compound & space group & system & method & remark & result \\
\hline
BaSi2 & P6/mmm & (10-11) surface, 11.6 Å film & r2SCAN & doubtful & density of states within about 0.2 eV of the Fermi level 0.412 states/eV per atom \\
LaNiCuGa & R3m & - & r2SCAN+rVV10 & - & density of states within about 0.2 eV of the Fermi level 0.678 states/eV per atom; mean Fermi velocity 3.990 10⁵ m/s \\
TiCo2NiSi2 & Pmn21 & (100) surface, 7.2 Å film & OFR2 & - & density of states within about 0.2 eV of the Fermi level 0.717 states/eV per atom \\
tetragonal SrMgZnGe$_2$(100) surface & I$\bar{4}$m2, No. 119 & slab thickness = 10.9 Å & r2SCAN+SOC & - & density of states within about 0.2 eV of the Fermi level 0.366 states/eV per atom \\
NiCu5 & P-3m1 & (10-10) surface, 4.3 Å film & PBEsol & - & density of states within about 0.2 eV of the Fermi level 0.593 states/eV per atom; largest spin moment on one atom 0.000 μB \\
orthorhombic Mn$_2$Fe$_2$Co(010) surface & Fmmm, No. 69 & slab thickness = 5.9 Å & HSE06 & - & density of states within about 0.2 eV of the Fermi level 0.352 states/eV per atom; spin polarisation near the Fermi level -33.24 %; largest spin moment on one atom 3.800 μB \\
monoclinic BaPtAuBi$_2$(100) surface & P2$_1$/m, No. 11 & slab thickness = 10.0 Å & r2SCAN & - & density of states within about 0.2 eV of the Fermi level 0.398 states/eV per atom \\
SrCa2In2Ge & Cmcm & (010) surface, 17.5 Å film & rev-vdW-DF2 & - & density of states within about 0.2 eV of the Fermi level 0.461 states/eV per atom \\
tetragonal Co$_2$CuAl$_3$ & P4/mmm, No. 123 & - & MS1 & doubtful: the cells may be in different spin or electronic states, so their differences needn't come from the stated change & density of states within about 0.2 eV of the Fermi level 0.352 states/eV per atom \\
tetragonal Ti$_2$TaIr(110) surface & P4/mmm, No. 123 & slab thickness = 6.5 Å & r2SCAN & - & density of states within about 0.2 eV of the Fermi level 1.082 states/eV per atom \\
orthorhombic Hf$_2$Zr$_2$CN(100) surface & Cmmm, No. 65 & slab thickness = 7.5 Å & PBEsol & - & density of states within about 0.2 eV of the Fermi level 0.833 states/eV per atom \\
tetragonal HfRh$_2$Al$_5$(100) surface & I4/mmm, No. 139 & slab thickness = 10.1 Å & r2SCAN+SOC & - & density of states within about 0.2 eV of the Fermi level 0.532 states/eV per atom \\
tetragonal Ti$_3$Sn(100) surface & I4/mmm, No. 139 & slab thickness = 6.0 Å & LDA & - & density of states within about 0.2 eV of the Fermi level 1.431 states/eV per atom \\
hexagonal La$_3$Rh$_2$CuIn$_3$ & P$\bar{6}$2m, No. 189 & - & r2SCAN+SOC & - & density of states within about 0.2 eV of the Fermi level 0.674 states/eV per atom \\
MoNi$_2$ & - & (001) surface slab, roughly 11 Å in thickness, outermost Ni sites occupied by Co & r2SCAN & - & density of states within about 0.2 eV of the Fermi level 0.774 states/eV per atom; spin polarisation near the Fermi level -2.85 %; largest spin moment on one atom 1.691 μB \\
rhombohedral MgCo$_4$Ga$_3$(11$\bar{2}$0) surface & R$\bar{3}$m, No. 166 & slab thickness = 6.1 Å & HISS & - & density of states within about 0.2 eV of the Fermi level 0.230 states/eV per atom; spin polarisation near the Fermi level 34.82 %; largest spin moment on one atom 1.803 μB \\